When brucite MgH₂O₂ ((0001) in-plane biaxial strain of +3%) is calculated with DFT-LDA, the strain energy E_s is 8.606 meV/atom and the average in-plane stress (tensile positive) is 6.183 GPa.

We ran MEAM (force field) on rocksalt NbC (+1.2% uniaxial deformation along [110]) and found that its strain energy E_s is 2.277 meV/atom and its uniaxial normal stress (compression negative) is 5.117 GPa.

When layered alpha-LiAlO₂ (-4.5% uniaxial deformation along [0001]) is calculated with rigid-ion Morse (force field), the strain energy E_s is 13.23 meV/atom and the uniaxial normal stress (compression negative) is -11.91 GPa.

When cubic LiZnN [F-43m, #216] (+3% biaxial strain in (111), no Poisson relaxation) is calculated with DFT (PBEsol), the strain energy E_s is 14.22 meV/atom and the average in-plane stress (tensile positive) is 7.684 GPa.

We ran DFT (r2SCAN) on B1 LaP (-0.75% uniaxial deformation along [001]) and found that its strain energy E_s is 0.813 meV/atom and its uniaxial normal stress (compression negative) is -1.244 GPa.

We ran PBE+D3(BJ) on fluorite-type SrF₂ (-2.4% biaxial strain in (001), no Poisson relaxation) and found that its strain energy E_s is 10.53 meV/atom and its average in-plane stress (tensile positive) is -4.351 GPa.

When rock-salt BaTe [Fm-3m] (+0.75% uniaxial strain along [001]) is calculated with PBE+D3(BJ), the strain energy E_s is 0.547 meV/atom and the uniaxial normal stress (compression negative) is 0.553 GPa.

We ran DFT (PBEsol) on rhombohedral HfSiC₂ [R3m, #160] (+2.4% biaxial strain in (0001), no Poisson relaxation) and found that its strain energy E_s is 17.27 meV/atom and its average in-plane stress (tensile positive) is 8.494 GPa.

We ran PET-OMat-S+D3(BJ) (machine-learned potential) on zincblende GaAs (+2.25% shear deformation between [110] and [001]) and found that its strain energy E_s is 1.953 meV/atom and its shearing stress is 1.174 GPa.

When hexagonal LaAuGe [P6₃mc, #186] (uniaxial [0001] strain of +1.6%, laterally clamped) is calculated with DFT (r2SCAN), the strain energy E_s is 1.810 meV/atom and the uniaxial normal stress (compression negative) is 1.339 GPa.

When rhombohedral Au₅Sn [R32, #155] (+2.4% uniaxial deformation along [0001]) is calculated with DFT (PBEsol) (remark: doubtful), the strain energy E_s is 3.694 meV/atom.

When zincblende InP ((111) in-plane biaxial strain of +1%) is calculated with PW91, the strain energy E_s is 2.079 meV/atom and the average in-plane stress (tensile positive) is 1.266 GPa.

We ran Stillinger-Weber (force field) on sphalerite ZnSe ((110) in-plane biaxial strain of +2%) and found that its strain energy E_s is 6.039 meV/atom and its average in-plane stress (tensile positive) is 2.137 GPa.

When tetragonal AlBAs₂ [P-4m2, #115] (-0.5% uniaxial deformation along [100]) is calculated with MACE-MPA-0 (machine-learned potential), the strain energy E_s is 0.143 meV/atom and the uniaxial normal stress (compression negative) is -0.494 GPa.

We ran MACE-MPA-0+D3(BJ) (machine-learned potential) on 1T-SnS₂ ((0001) in-plane biaxial strain of +1.6%) and found that its strain energy E_s is 6.138 meV/atom and its average in-plane stress (tensile positive) is 2.666 GPa.

We ran PET-OMat-S (machine-learned potential) on L12 TaCo₃ [Pm-3m, #221] (+2% uniaxial deformation along [001]) and found that its strain energy E_s is 2.877 meV/atom and its uniaxial normal stress (compression negative) is 3.872 GPa.

When ThCr2Si2-type BaCu₂S₂ ((001) in-plane biaxial strain of -3%) is calculated with DFT (PBE), the strain energy E_s is 14.03 meV/atom and the average in-plane stress (tensile positive) is -3.970 GPa.

When δ-Al3Ni2 [P-3m1] (+3% uniaxial strain along [0001]) is calculated with DFT (PBEsol) (remark: doubtful), the strain energy E_s is 10.28 meV/atom.

When cubic ZnO [F-43m, #216] ((001) in-plane biaxial strain of +2%) is calculated with PET-OMAD-S+D3(BJ) (machine-learned potential), the strain energy E_s is 2.613 meV/atom and the average in-plane stress (tensile positive) is 1.716 GPa.

When rhombohedral AlBNP [R3m, #160] (+4.5% shear deformation between [1-100] and [0001]) is calculated with r²SCAN+D3(BJ), the strain energy E_s is 6.453 meV/atom and the shearing stress is 3.990 GPa.

We ran DFT (PBE) on antifluorite Na2Se [Fm-3m] (+2% biaxial strain in the (001) plane) and found that its strain energy E_s is 2.505 meV/atom and its average in-plane stress (tensile positive) is 0.960 GPa.

We ran PBE+D3(BJ) on tetragonal Na₂HgO₂ [I4/mmm, #139] ((001) in-plane biaxial strain of -1.5%) and found that its strain energy E_s is 2.505 meV/atom and its average in-plane stress (tensile positive) is -1.565 GPa.

We ran MACE-MPA-0 (machine-learned potential) on bcc K ((110) in-plane biaxial strain of -0.8%) and found that its strain energy E_s is 0.182 meV/atom and its average in-plane stress (tensile positive) is -0.049 GPa.

We ran PET-OMat-S (machine-learned potential) on ZrO2 [P42/nmc] (+3% biaxial strain in the (001) plane, other dimensions held) and found that its strain energy E_s is 33.14 meV/atom and its average in-plane stress (tensile positive) is 14.28 GPa.

We ran DFT (PBEsol) on tetragonal Pb₂SnS₂Se [I4/mmm, #139] (+1.5% biaxial strain in (001), no Poisson relaxation) and found that its strain energy E_s is 5.176 meV/atom and its average in-plane stress (tensile positive) is 2.130 GPa.

We ran EDIP (force field) on 3C-SiC [F-43m] (-1% uniaxial strain along [110]) and found that its strain energy E_s is 1.268 meV/atom and its uniaxial normal stress (compression negative) is -3.967 GPa.

We ran DFT (r2SCAN) on trigonal ZrSiC₂ [P3m1, #156] ((0001) in-plane biaxial strain of -4.5%) and found that its strain energy E_s is 47.21 meV/atom and its average in-plane stress (tensile positive) is -13.56 GPa.

When gamma-TiAl [P4/mmm, #123] ((001) in-plane biaxial strain of +3%) is calculated with PET-OMAD-S (machine-learned potential), the strain energy E_s is 9.867 meV/atom and the average in-plane stress (tensile positive) is 2.825 GPa.

We ran MEAM (force field) on face-centered cubic Al (+0.5% uniaxial deformation along [110]) and found that its strain energy E_s is 0.102 meV/atom and its uniaxial normal stress (compression negative) is 0.389 GPa.

When cubic Li₃Sb (-0.8% uniaxial deformation along [110]) is calculated with MACE-MPA-0 (machine-learned potential), the strain energy E_s is 0.233 meV/atom and the uniaxial normal stress (compression negative) is -0.529 GPa.

We ran RPBE on tetragonal Al₂PAs [P-4m2, #115] ((001) in-plane biaxial strain of +4.5%) and found that its strain energy E_s is 29.90 meV/atom and its average in-plane stress (tensile positive) is 4.519 GPa.

When rhombohedral MgZnSe₂ [R-3m, #166] (+2% biaxial strain in (0001), no Poisson relaxation) is calculated with SevenNet-l3i5 (machine-learned potential), the strain energy E_s is 7.932 meV/atom and the average in-plane stress (tensile positive) is 3.010 GPa.